Simulation summary

Q: What does LDA give for CaHfB2O6 (space group R-3)?
A: The formation energy is -3.27 eV per atom.

Q: What does HSEsol give for In24Al7SbP32 (space group P-43m)?
A: The formation energy is -0.36 eV per atom.

Q: What does LDA give for Hf3Fe2Si3 (space group Cmcm)?
A: The formation energy is -0.83 eV per atom.

Q: What does r²SCAN give for ZnZr3C (space group Cmcm)?
A: The formation energy is -0.59 eV per atom.

Q: What does r²SCAN give for NbZr4C5 (space group C2/m)?
A: The formation energy is -0.94 eV per atom.

Q: What does PBEsol give for La3Ru8B6 (space group Fmmm)?
A: The formation energy is -0.43 eV per atom.

Task: estimate the vdW-DF3-opt2 result for Ga2SeS (space group P-3m1).
Answer: formation energy -0.61 eV per atom

Task: estimate the r²SCAN result for Ca2PF (space group R-3m).
Answer: formation energy -2.22 eV per atom

Q: What does PBEsol give for Ta4CN (space group C2/m)?
A: The formation energy is -0.82 eV per atom.

Task: estimate the r²SCAN result for Tl2Ca3O6 (space group Pbam).
Answer: formation energy -2.13 eV per atom

Task: estimate the r²SCAN result for Ti8Mo2Os (space group C2/m).
Answer: formation energy -0.18 eV per atom

Task: estimate the r²SCAN result for Mg23Ba6 (space group Fm-3m).
Answer: formation energy -0.08 eV per atom

Task: estimate the r²SCAN result for SnCdCu2Te2S2 (space group Fmm2).
Answer: formation energy -0.35 eV per atom

Task: estimate the r²SCAN+U result for TaNiO4 (space group I41md).
Answer: formation energy -2.21 eV per atom

Task: estimate the r²SCAN result for Hf4CN (space group Imma).
Answer: formation energy -1.05 eV per atom

Task: estimate the r²SCAN result for ZrHf3N3 (space group I-43m).
Answer: formation energy -1.65 eV per atom